Relaxed structures from a DFT study of Pd on Ga's site in GaP (F-43m)

They can include metastable forms and reference structures, such as a clean host or a free molecule. Learned potentials proposed many of the starting structures, and made any amorphous part.

A periodic cell (Ga127P128Pd, charge -2, net moment 1 μB), relaxed in HSE06:
256
Lattice="-10.9302 10.9302 10.9302 10.9302 -10.9302 10.9302 10.9302 10.9302 -10.9302" pbc="T T T"
P 12.295 9.561 -9.562
P 9.563 12.295 -9.561
Ga 10.928 8.199 -8.189
Ga 8.199 10.928 -8.188
P 6.831 6.831 -6.823
P 12.295 6.831 -6.827
P 9.563 9.563 -6.823
P 6.83 12.291 -6.821
Ga 5.465 16.386 -5.46
Ga 10.915 5.479 -5.447
Ga 8.2 8.194 -5.44
Ga 5.485 10.909 -5.436
P 12.291 4.103 -4.093
P 9.562 6.832 -4.077
P 6.844 9.55 -4.065
P 4.106 12.288 -4.091
P 6.83 15.019 -4.094
Ga 10.918 2.745 -2.721
Ga 16.39 2.737 -2.725
Ga 8.146 5.464 -2.73
Ga 13.649 5.476 -2.721
Ga 5.509 8.132 -2.688
Ga 10.931 8.248 -2.731
Ga 2.761 10.909 -2.711
Ga 8.262 10.885 -2.688
Ga 5.485 13.633 -2.711
Ga 2.737 16.386 -2.731
P 6.829 1.371 -1.368
P 12.292 1.37 -1.362
P 17.761 1.366 -1.364
P 4.07 4.069 -1.37
P 9.556 4.11 -1.372
P 15.024 4.102 -1.362
P 1.374 6.831 -1.366
P 12.284 6.838 -1.372
P 4.132 9.55 -1.353
P 1.375 12.291 -1.366
P 6.844 12.262 -1.353
P 4.103 15.019 -1.366
P 1.367 17.758 -1.367
P 6.848 6.775 -1.349
P 9.62 9.547 -1.349
Ga 5.467 5.464 -0.05
Pd 8.147 8.249 -0.051
Ga 5.466 0.005 -0.003
Ga 10.928 0.005 0.006
Ga 16.394 0 0.004
Ga 2.718 2.718 -0.008
Ga 13.652 2.742 0.009
Ga 8.195 2.752 -0.002
Ga 0.008 5.466 -0.002
Ga 10.878 5.516 0.019
Ga 16.389 5.466 0.006
Ga 2.757 8.193 0.004
Ga 13.642 8.199 -0.002
Ga 0.009 10.928 0.002
Ga 8.201 13.637 0.004
Ga 2.736 13.658 0.01
Ga -0.002 16.396 0.003
Ga 5.466 16.385 0.002
Ga 2.732 19.125 0.001
Ga 5.51 10.884 0.065
P 9.489 6.905 1.294
P 6.836 -1.364 1.363
P 12.297 -1.366 1.37
P 17.76 -1.366 1.371
P 4.099 1.367 1.365
P 9.563 1.373 1.366
P 15.026 1.368 1.368
P 1.37 4.099 1.366
P 6.825 4.11 1.359
P 12.281 4.113 1.357
P 17.76 4.097 1.37
P -1.363 6.832 1.365
P 4.12 6.832 1.365
P 15.021 6.831 1.366
P 6.849 9.545 1.423
P 1.374 9.563 1.367
P 12.284 9.569 1.36
P -1.364 12.294 1.366
P 4.097 12.297 1.369
P 9.562 12.274 1.365
P 1.363 15.031 1.367
P 6.831 15.02 1.367
P -1.368 17.763 1.37
P 4.1 17.758 1.366
Ga 16.396 -2.735 2.742
Ga 2.737 0.002 2.729
Ga 8.203 0.005 2.731
Ga 13.667 -0.001 2.741
Ga 0.004 2.737 2.73
Ga 5.476 2.745 2.721
Ga 10.93 2.746 2.733
Ga 16.395 2.727 2.741
Ga -2.731 5.466 2.731
Ga 2.75 5.479 2.719
Ga 8.216 5.515 2.682
Ga 13.649 5.464 2.733
Ga 0.008 8.199 2.731
Ga 5.467 8.247 2.734
Ga 10.879 8.178 2.683
Ga 2.736 10.935 2.741
Ga 8.147 10.927 2.734
Ga -0.003 13.667 2.738
Ga 5.459 13.658 2.741
Ga -2.736 16.396 2.741
Ga 2.727 16.397 2.738
P 4.113 -1.365 4.086
P 9.566 -1.366 4.1
P 15.033 -1.367 4.109
P 1.37 1.37 4.094
P 6.835 1.37 4.096
P 12.296 1.369 4.1
P -1.367 4.101 4.096
P 4.103 4.103 4.095
P 9.554 4.112 4.085
P 15.025 4.098 4.1
P -4.101 6.828 4.1
P 1.37 6.831 4.098
P 6.825 6.838 4.088
P 12.282 6.84 4.085
P -1.365 9.561 4.099
P 4.07 9.568 4.128
P 9.556 9.569 4.088
P 1.36 12.3 4.104
P 6.826 12.323 4.128
P -1.368 15.03 4.103
P 4.094 15.034 4.104
Ga 8.195 8.199 5.445
Ga 5.462 -5.462 5.471
Ga 2.746 -2.725 5.452
Ga 8.199 -2.734 5.466
Ga 13.665 -2.743 5.469
Ga 0.008 0.005 5.469
Ga 5.471 0.004 5.46
Ga 10.938 -0.001 5.47
Ga -2.724 2.729 5.469
Ga 2.739 2.739 5.459
Ga 8.206 2.742 5.456
Ga 13.67 2.724 5.473
Ga 0.004 5.467 5.461
Ga 5.476 5.476 5.453
Ga 10.93 5.464 5.452
Ga -2.733 8.195 5.466
Ga 2.719 8.205 5.48
Ga 13.652 8.188 5.456
Ga -0.004 10.933 5.471
Ga 5.456 10.938 5.466
Ga 10.918 10.918 5.453
Ga -2.741 13.648 5.452
Ga 2.725 13.669 5.473
P 6.829 -6.819 6.847
P 4.096 -4.097 6.833
P 9.566 -4.099 6.833
P 15.026 -4.102 6.829
P 1.395 -1.362 6.804
P 6.832 -1.367 6.832
P 12.306 -1.367 6.837
P -1.364 1.368 6.829
P 4.107 1.371 6.826
P 9.565 1.368 6.83
P 1.37 4.104 6.828
P 6.835 4.102 6.828
P 12.296 4.098 6.829
P -1.367 6.828 6.833
P 4.099 6.833 6.83
P 9.563 6.831 6.824
P 15.027 6.829 6.83
P -4.1 9.562 6.832
P 1.352 9.565 6.847
P 6.829 9.565 6.827
P 12.292 9.559 6.828
P -1.369 12.298 6.833
P 4.092 12.302 6.841
P 9.561 12.295 6.83
P -4.104 14.999 6.804
Ga 8.197 -5.458 8.207
Ga 13.666 -5.474 8.192
Ga 5.459 -2.73 8.199
Ga 10.939 -2.735 8.2
Ga 2.732 0.008 8.189
Ga 8.201 0 8.197
Ga 0.008 2.728 8.192
Ga 5.471 2.737 8.193
Ga 10.938 2.727 8.199
Ga -2.731 5.455 8.2
Ga 2.737 5.468 8.195
Ga 8.203 5.466 8.192
Ga -5.467 8.193 8.197
Ga -0.008 8.197 8.207
Ga 5.466 8.201 8.193
Ga 10.928 8.192 8.192
Ga -2.737 10.935 8.2
Ga 2.726 10.935 8.205
Ga 8.193 10.928 8.193
Ga -5.475 13.662 8.189
P 9.565 -6.832 9.566
P 6.828 -4.096 9.569
P 4.093 -1.365 9.563
P 9.568 -1.366 9.564
P 1.395 1.394 9.56
P 6.832 1.366 9.564
P -1.367 4.09 9.565
P 4.113 4.111 9.563
P 9.566 4.097 9.563
P -4.1 6.826 9.564
P 1.365 6.829 9.566
P 6.836 6.835 9.562
P -6.832 9.562 9.564
P -1.371 9.566 9.569
P 4.098 9.564 9.566
P 9.559 9.558 9.562
Ga 8.197 -8.199 10.933
Ga 8.199 -2.732 10.93
Ga 0.001 -0.003 10.88
Ga 5.459 -0.002 10.927
Ga 2.746 2.745 10.922
Ga 8.199 2.732 10.931
Ga -0.002 5.456 10.928
Ga 5.473 5.472 10.931
Ga -2.734 8.195 10.93
Ga 2.732 8.197 10.933
Ga 8.196 8.198 10.933
Ga 10.922 10.921 10.931
P 6.828 -1.372 12.293
P 4.096 1.365 12.295
P 1.364 4.094 12.296
P 6.833 4.099 12.298
P -1.369 6.827 12.295
P 4.1 6.831 12.3
Ga -0.015 2.714 13.649
Ga 5.459 -2.739 13.661
Ga 2.719 -0.012 13.652
Ga 8.197 -0.009 13.655
Ga 5.462 2.727 13.66
Ga -2.736 5.456 13.662
Ga 2.727 5.46 13.661
Ga -5.457 8.197 13.655
Ga -0.003 8.195 13.661
P 4.094 -1.371 15.026
P 1.361 1.36 15.025
P 6.829 1.35 15.016
P -1.368 4.094 15.028
P 4.094 4.094 15.024
P -4.097 6.829 15.029
P 1.363 6.83 15.027
Ga 5.459 -0.008 16.39
Ga -2.741 2.745 16.41
Ga 2.725 2.725 16.389
Ga -0.003 5.46 16.391
Ga 5.459 5.456 16.399
P 4.092 1.356 17.756
P 1.36 4.094 17.758
Ga 2.727 -0.008 19.123
Ga -0.004 2.727 19.125
P 1.352 1.35 20.493

A periodic cell (Ga127P128Pd, charge -2, net moment 1 μB), relaxed in HSE06:
256
Lattice="-10.9302 10.9302 10.9302 10.9302 -10.9302 10.9302 10.9302 10.9302 -10.9302" pbc="T T T"
P 12.289 9.561 -9.558
P 9.56 12.29 -9.558
Ga 10.923 8.201 -8.18
Ga 8.2 10.924 -8.18
P 6.833 6.834 -6.809
P 12.286 6.835 -6.812
P 9.561 9.561 -6.809
P 6.834 12.287 -6.812
Ga 5.461 5.461 -5.445
Ga 10.908 5.487 -5.423
Ga 8.197 8.198 -5.417
Ga 5.486 10.909 -5.423
P 6.832 4.095 -4.089
P 12.293 4.102 -4.088
P 4.095 6.832 -4.089
P 4.102 12.293 -4.088
P 9.554 6.841 -4.041
P 6.841 9.554 -4.041
Ga 10.92 2.739 -2.719
Ga 8.145 5.493 -2.662
Ga 13.656 5.475 -2.719
Ga 5.492 8.146 -2.662
Ga 10.902 8.25 -2.662
Ga 2.739 10.92 -2.719
Ga 8.249 10.903 -2.662
Ga 5.475 13.656 -2.719
P 6.828 1.366 -1.366
P 4.058 4.059 -1.371
P 9.569 4.1 -1.358
P 15.032 4.094 -1.366
P 1.365 6.828 -1.366
P 12.294 6.826 -1.358
P 4.1 9.569 -1.358
P 6.825 12.295 -1.358
P 4.093 15.032 -1.366
P 6.808 6.808 -1.281
P 9.587 9.587 -1.281
Ga 5.46 0.002 -0.004
Ga 10.934 0.002 0.005
Ga 2.709 2.709 -0.006
Ga 8.197 2.743 0.001
Ga 13.686 2.709 0.007
Ga 19.127 2.725 0.001
Ga 5.44 5.44 -0.035
Ga 10.955 5.44 0.036
Ga 0.002 5.46 -0.004
Ga 16.393 5.46 0.005
Ga 2.743 8.198 0.001
Pd 8.197 8.198 0.001
Ga 13.652 8.198 0.001
Ga 0.002 10.935 0.005
Ga 5.44 10.955 0.037
Ga 2.709 13.686 0.007
Ga 8.197 13.652 0.001
Ga 5.46 16.393 0.005
Ga 2.725 19.128 0.001
P 9.587 6.808 1.282
P 6.808 9.587 1.283
P 6.829 -1.366 1.364
P 12.303 -1.368 1.37
P 17.768 -1.373 1.375
P 15.049 1.346 1.372
P 4.093 1.363 1.367
P 9.567 1.366 1.367
P 1.362 4.094 1.367
P 6.825 4.1 1.359
P 12.336 4.059 1.372
P 17.763 4.091 1.37
P -1.366 6.83 1.364
P 4.1 6.826 1.359
P 15.029 6.828 1.367
P 1.365 9.567 1.367
P -1.368 12.304 1.37
P 4.058 12.336 1.372
P 1.345 15.049 1.372
P 6.828 15.029 1.367
P -1.373 17.768 1.375
P 4.091 17.763 1.37
Ga 5.463 -2.731 2.732
Ga 16.401 -2.736 2.75
Ga 2.731 0 2.735
Ga 8.2 0.003 2.73
Ga 13.675 -0.009 2.745
Ga 0 2.732 2.735
Ga 5.475 2.739 2.721
Ga 10.939 2.73 2.738
Ga 16.403 2.72 2.745
Ga -2.731 5.464 2.732
Ga 2.739 5.475 2.721
Ga 8.249 5.493 2.664
Ga 13.665 5.455 2.738
Ga 10.902 8.146 2.664
Ga 0.002 8.2 2.73
Ga 5.492 8.25 2.664
Ga 2.73 10.94 2.738
Ga 8.145 10.903 2.664
Ga -0.009 13.675 2.745
Ga 5.455 13.665 2.738
Ga -2.736 16.402 2.75
Ga 2.72 16.404 2.745
P 6.841 6.841 4.042
P 9.554 9.554 4.042
P 6.83 -4.098 4.098
P 12.294 -4.098 4.1
P 4.1 -1.367 4.1
P 9.564 -1.367 4.098
P 15.038 -1.37 4.118
P 1.366 1.366 4.103
P 6.833 1.366 4.096
P 12.302 1.358 4.105
P -1.367 4.1 4.1
P 4.102 4.102 4.089
P 9.563 4.095 4.09
P 15.037 4.092 4.105
P -4.098 6.831 4.098
P 1.366 6.833 4.096
P 12.3 6.832 4.09
P -1.368 9.564 4.098
P 4.095 9.563 4.09
P -4.099 12.295 4.1
P 1.357 12.303 4.105
P 6.832 12.3 4.09
P -1.37 15.039 4.118
P 4.092 15.037 4.105
Ga 5.486 5.487 5.424
Ga 10.934 5.461 5.446
Ga 8.197 8.198 5.419
Ga 5.461 10.934 5.446
Ga 10.908 10.909 5.424
Ga 5.461 -5.461 5.469
Ga 2.729 -2.723 5.475
Ga 8.197 -2.733 5.466
Ga 13.665 -2.743 5.475
Ga 0.003 0.004 5.485
Ga 5.469 0.004 5.462
Ga 10.933 -0.004 5.469
Ga -2.723 2.729 5.475
Ga 2.74 2.74 5.459
Ga 8.207 2.736 5.456
Ga 13.67 2.725 5.473
Ga -5.461 5.461 5.469
Ga 0.003 5.469 5.462
Ga -2.733 8.198 5.466
Ga 2.735 8.208 5.456
Ga 13.659 8.187 5.456
Ga -0.005 10.934 5.469
Ga -2.743 13.666 5.475
Ga 2.725 13.67 5.473
Ga 8.187 13.66 5.456
P 6.831 -6.83 6.832
P 4.099 -4.097 6.835
P 9.563 -4.099 6.833
P 1.37 -1.367 6.841
P 6.832 -1.366 6.833
P 12.296 -1.368 6.835
P -1.368 1.37 6.842
P 4.107 1.373 6.827
P 9.563 1.365 6.832
P -4.098 4.099 6.835
P 1.372 4.107 6.827
P 6.834 4.109 6.813
P 12.296 4.099 6.829
P -6.83 6.832 6.832
P -1.366 6.832 6.833
P 4.108 6.835 6.813
P 9.561 6.834 6.81
P -4.1 9.563 6.833
P 1.364 9.563 6.832
P 6.833 9.561 6.81
P 12.286 9.561 6.813
P -1.369 12.296 6.835
P 4.098 12.297 6.829
P 9.56 12.287 6.813
Ga 8.195 -5.466 8.199
Ga 13.66 -5.475 8.194
Ga 5.462 -2.73 8.201
Ga 10.932 -2.735 8.201
Ga 2.734 0.009 8.194
Ga 8.199 0.001 8.199
Ga 0.009 2.735 8.194
Ga 5.473 2.745 8.186
Ga 10.93 2.733 8.196
Ga -2.73 5.462 8.201
Ga 2.745 5.474 8.186
Ga 8.2 5.471 8.181
Ga 13.661 5.465 8.196
Ga -5.467 8.196 8.199
Ga 0.001 8.199 8.199
Ga 5.471 8.201 8.181
Ga 10.923 8.194 8.181
Ga -2.736 10.933 8.201
Ga 2.733 10.931 8.196
Ga 8.194 10.924 8.181
Ga -5.475 13.661 8.194
Ga 5.464 13.662 8.196
P 9.562 -6.839 9.561
P 6.83 -4.1 9.567
P 4.099 -1.363 9.564
P 9.564 -1.365 9.567
P 1.406 1.406 9.559
P 6.832 1.373 9.561
P 12.293 1.371 9.565
P -1.364 4.099 9.564
P 4.119 4.119 9.559
P 9.56 4.105 9.559
P -4.101 6.831 9.567
P 1.373 6.833 9.561
P 6.837 6.838 9.556
P 12.289 6.834 9.559
P -6.839 9.562 9.561
P -1.365 9.565 9.567
P 4.105 9.561 9.559
P 9.557 9.557 9.556
P 1.371 12.293 9.565
P 6.834 12.29 9.559
Ga 8.197 -2.733 10.931
Ga 0.025 0.025 10.895
Ga 5.463 0.005 10.927
Ga 8.197 2.74 10.931
Ga 2.755 2.756 10.925
Ga 0.004 5.463 10.927
Ga 5.477 5.478 10.93
Ga 10.917 5.478 10.931
Ga -2.733 8.198 10.931
Ga 2.739 8.198 10.931
Ga 8.197 8.198 10.931
Ga 5.477 10.917 10.931
Ga 10.917 10.917 10.93
P 1.364 -1.361 12.289
P 6.83 -1.365 12.295
P -1.361 1.365 12.289
P 4.102 1.371 12.297
P 1.371 4.102 12.297
P 6.834 4.105 12.303
P -1.365 6.831 12.295
P 4.105 6.834 12.303
Ga 5.462 -2.735 13.66
Ga 2.725 -0.01 13.651
Ga 8.195 0.001 13.662
Ga -0.01 2.726 13.651
Ga 5.464 2.733 13.665
Ga -2.736 5.462 13.66
Ga 2.733 5.465 13.665
Ga 0.001 8.196 13.662
P 4.099 -1.368 15.026
P 1.362 1.363 15.019
P -1.369 4.099 15.026
P 4.098 4.099 15.033
Ga 5.461 -0.004 16.392
Ga 2.725 2.725 16.389
Ga -0.005 5.461 16.392
P 4.092 1.358 17.757
P 1.357 4.092 17.757
Ga 2.72 -0.009 19.116
Ga -0.009 2.72 19.116
P 1.345 1.346 20.489

A periodic cell (Ga127P128Pd, net moment 3 μB), relaxed in DD-r2SCAN (10.7% exact exchange):
256
Lattice="-10.8878 10.8878 10.8878 10.8878 -10.8878 10.8878 10.8878 10.8878 -10.8878" pbc="T T T"
Ga 10.888 8.169 -8.169
Ga 8.169 10.888 -8.169
P 6.805 6.805 -6.805
P 12.249 6.804 -6.804
P 9.527 9.527 -6.806
P 6.803 12.25 -6.804
Ga 5.444 5.444 -5.444
Ga 10.886 5.443 -5.443
Ga 8.166 8.167 -5.445
Ga 5.443 10.887 -5.443
P 6.804 4.083 -4.083
P 12.248 4.083 -4.082
P 4.083 6.805 -4.083
P 9.526 6.805 -4.083
P 6.805 9.527 -4.083
P 4.082 12.249 -4.082
Ga 5.443 2.722 -2.722
Ga 10.887 2.722 -2.721
Ga 16.332 2.721 -2.721
Ga 2.721 5.444 -2.722
Ga 8.165 5.444 -2.722
Ga 13.609 5.444 -2.722
Ga 5.443 8.166 -2.722
Ga 10.888 8.166 -2.722
Ga 2.721 10.888 -2.721
Ga 8.165 10.888 -2.722
Ga 5.443 13.61 -2.722
Ga 2.721 16.333 -2.721
P 1.361 1.362 -1.362
P 6.804 1.361 -1.361
P 12.249 1.361 -1.361
P 17.694 1.361 -1.36
P 4.083 4.084 -1.362
P 9.526 4.083 -1.361
P 14.97 4.083 -1.361
P 1.36 6.804 -1.361
P 6.805 6.805 -1.361
P 12.248 6.805 -1.361
P 4.082 9.527 -1.361
P 9.526 9.527 -1.361
P 1.36 12.249 -1.361
P 6.804 12.249 -1.361
P 4.082 14.971 -1.361
P 1.36 17.694 -1.36
Pd -0.001 0 0
Ga 5.442 0 0
Ga 10.887 0 0
Ga 16.333 0 0
Ga 2.718 2.718 0
Ga 8.165 2.722 0
Ga 13.61 2.722 0.001
Ga -0.001 5.442 0
Ga 5.444 5.445 0.001
Ga 10.887 5.444 0
Ga 2.721 8.165 0
Ga 8.166 8.166 0.001
Ga -0.001 10.888 0
Ga 5.443 10.888 0
Ga 2.721 13.61 0.001
Ga -0.001 16.334 0
P 1.361 -1.362 1.362
P 6.804 -1.361 1.361
P 12.249 -1.361 1.361
P 17.694 -1.361 1.361
P -1.362 1.362 1.362
P 4.081 1.361 1.361
P 9.526 1.361 1.361
P 14.971 1.361 1.361
P 1.36 4.082 1.361
P 6.804 4.083 1.361
P 12.248 4.083 1.361
P -1.361 6.804 1.361
P 4.082 6.805 1.361
P 9.526 6.805 1.361
P 1.36 9.527 1.361
P 6.804 9.527 1.361
P -1.362 12.249 1.361
P 4.082 12.249 1.361
P 1.36 14.971 1.361
P -1.361 17.694 1.361
Ga 5.443 -2.722 2.722
Ga 10.887 -2.722 2.722
Ga 16.332 -2.721 2.721
Ga 2.718 0 2.719
Ga 8.165 0 2.722
Ga 13.61 0 2.722
Ga -0.001 2.718 2.719
Ga 5.442 2.721 2.722
Ga 10.888 2.722 2.722
Ga 16.331 2.722 2.722
Ga -2.722 5.444 2.722
Ga 2.721 5.443 2.722
Ga 8.165 5.444 2.722
Ga 13.609 5.444 2.722
Ga -0.001 8.165 2.722
Ga 5.443 8.166 2.722
Ga 10.887 8.166 2.723
Ga -2.722 10.888 2.722
Ga 2.721 10.888 2.722
Ga 8.165 10.888 2.723
Ga 0 13.61 2.722
Ga 5.443 13.61 2.722
Ga -2.722 16.333 2.721
Ga 2.721 16.332 2.722
P 6.804 -4.083 4.083
P 12.248 -4.083 4.083
P 4.083 -1.362 4.084
P 9.526 -1.361 4.083
P 14.97 -1.361 4.083
P 1.36 1.361 4.082
P 6.804 1.361 4.083
P 12.248 1.361 4.083
P -1.363 4.084 4.084
P 4.082 4.083 4.083
P 9.526 4.083 4.083
P 14.97 4.083 4.083
P -4.084 6.805 4.083
P 1.361 6.805 4.083
P 6.804 6.805 4.083
P 12.249 6.805 4.083
P -1.362 9.527 4.083
P 4.082 9.527 4.083
P 9.526 9.527 4.084
P -4.083 12.249 4.083
P 1.36 12.249 4.083
P 6.805 12.249 4.083
P -1.362 14.971 4.083
P 4.083 14.971 4.083
Ga 5.444 -5.444 5.444
Ga 10.886 -5.443 5.444
Ga 2.721 -2.722 5.444
Ga 8.165 -2.722 5.444
Ga 13.609 -2.722 5.444
Ga -0.001 0 5.442
Ga 5.444 0.001 5.445
Ga 10.887 0 5.444
Ga -2.722 2.722 5.444
Ga 2.721 2.721 5.443
Ga 8.165 2.722 5.444
Ga 13.609 2.722 5.444
Ga -5.445 5.444 5.444
Ga 0.001 5.445 5.445
Ga 5.443 5.444 5.444
Ga 10.889 5.443 5.444
Ga -2.723 8.166 5.444
Ga 2.721 8.166 5.444
Ga 8.165 8.166 5.444
Ga -5.444 10.887 5.444
Ga -0.001 10.888 5.444
Ga 5.443 10.889 5.444
Ga -2.722 13.61 5.444
Ga 2.721 13.61 5.444
P 6.805 -6.805 6.805
P 12.249 -6.804 6.804
P 4.083 -4.083 6.805
P 9.526 -4.083 6.805
P 1.36 -1.361 6.805
P 6.805 -1.361 6.805
P 12.248 -1.361 6.805
P -1.361 1.361 6.805
P 4.082 1.361 6.805
P 9.526 1.361 6.805
P -4.084 4.083 6.805
P 1.361 4.083 6.805
P 6.804 4.083 6.805
P 12.249 4.083 6.805
P -6.806 6.805 6.806
P -1.362 6.805 6.805
P 4.082 6.805 6.805
P 9.525 6.804 6.804
P -4.084 9.527 6.805
P 1.36 9.527 6.805
P 6.803 9.526 6.804
P -6.804 12.25 6.804
P -1.362 12.249 6.805
P 4.082 12.249 6.805
Ga 10.888 -8.169 8.17
Ga 8.166 -5.445 8.167
Ga 5.443 -2.722 8.166
Ga 10.888 -2.722 8.166
Ga 2.721 0 8.166
Ga 8.166 0 8.166
Ga -0.001 2.722 8.166
Ga 5.443 2.722 8.166
Ga 10.887 2.722 8.166
Ga -2.723 5.444 8.166
Ga 2.721 5.444 8.166
Ga 8.165 5.444 8.166
Ga -5.446 8.167 8.167
Ga 0 8.166 8.166
Ga 5.444 8.166 8.166
Ga 10.887 8.169 8.17
Ga -8.17 10.888 8.17
Ga -2.723 10.888 8.166
Ga 2.722 10.888 8.166
Ga 8.169 10.888 8.17
P 9.527 -6.806 9.527
P 6.805 -4.083 9.527
P 4.082 -1.361 9.527
P 9.526 -1.361 9.527
P 1.36 1.361 9.527
P 6.804 1.361 9.527
P -1.361 4.083 9.527
P 4.082 4.083 9.527
P 9.526 4.083 9.527
P -4.084 6.805 9.527
P 1.36 6.805 9.527
P 6.803 6.804 9.526
P -6.807 9.527 9.527
P -1.362 9.527 9.527
P 4.083 9.527 9.527
P 9.525 9.526 9.526
Ga 8.169 -8.169 10.888
Ga 5.443 -5.443 10.887
Ga 2.721 -2.722 10.888
Ga 8.165 -2.722 10.888
Ga -0.001 0 10.888
Ga 5.443 0 10.888
Ga -2.722 2.722 10.888
Ga 2.721 2.722 10.888
Ga 8.165 2.722 10.888
Ga -5.444 5.443 10.887
Ga -0.001 5.444 10.888
Ga 5.443 5.443 10.889
Ga -8.17 8.169 10.888
Ga -2.723 8.166 10.888
Ga 2.722 8.166 10.888
Ga 8.169 8.169 10.888
P 4.082 -4.083 12.249
P 1.36 -1.361 12.249
P 6.804 -1.361 12.249
P -1.362 1.361 12.249
P 4.082 1.361 12.249
P -4.083 4.083 12.249
P 1.36 4.083 12.249
P 6.805 4.083 12.249
P -1.362 6.805 12.249
P 4.082 6.805 12.249
P 6.803 -6.804 12.25
P -6.804 6.804 12.25
Ga 5.443 -2.722 13.61
Ga 2.721 0 13.611
Ga 0 2.722 13.611
Ga 5.443 2.722 13.61
Ga -2.723 5.444 13.61
Ga 2.721 5.444 13.61
P 4.082 -1.361 14.971
P 1.36 1.361 14.971
P -1.362 4.083 14.971
P 4.083 4.083 14.971
Ga 2.721 -2.721 16.333
Ga -0.001 0 16.334
Ga -2.722 2.721 16.333
Ga 2.721 2.722 16.332
P 1.36 -1.361 17.694
P -1.361 1.361 17.694
